Simulation summary

* beta-Si3N4 [P63/m], started as P63: r2SCAN meta-GGA calculated band gap 4.90 eV; vs measured: Si3N4 (amorphous): band gap = 5.0 eV (298 K)
* WMo2ReS8 [P3m1], +2.25% biaxial strain in the (0001) plane: PBE+D3(BJ) calculated band gap 0.00 eV
* Nb2SSe [P-6m2, no. 187]: DFT (PBEsol) calculated band gap 0.00 eV
* AsCNb2 MAX phase [P63/mmc, no. 194], +2.4% biaxial strain in the (0001) plane, other dimensions held: DFT (PBEsol) calculated band gap 0.00 eV; vs measured: unstrained AsCNb2 (MAX phase, P63/mmc): band gap = 0 eV (a metal, no gap)
* MoN2Ta [P-6m2, no. 187]: TPSS calculated band gap 0.00 eV
* CdZn2O3 [Cm], +2.25% uniaxial strain along [100]: HSE06@PBE calculated band gap 1.73 eV
* GaMg2P4V [I-4, no. 82], -1% biaxial strain in the (100) plane: HSE06 hybrid DFT calculated band gap 0.72 eV
* Ga4S3Se [P3m1, no. 156], +1.5% biaxial strain in the (0001) plane: DFT (PBE) calculated band gap 0.99 eV
* Ni3Te2 [P21/m, no. 11], +1% biaxial strain in the (001) plane: DFT (PBEsol) calculated band gap 0.00 eV
* Mn2Te3Zn [P-3m1, no. 164], -1.5% uniaxial strain along [0001]: HSEsol calculated band gap 0.00 eV
* CdS [P63mc], on the lattice of CdSe: HSE06 hybrid DFT calculated band gap 1.93 eV; vs measured: unstrained CdS (greenockite, P63mc): band gap = 2.4 eV
* MgZn5O6 [P3m1], +2% uniaxial strain along [1-100], other dimensions held: DFT (PBEsol) calculated band gap 0.92 eV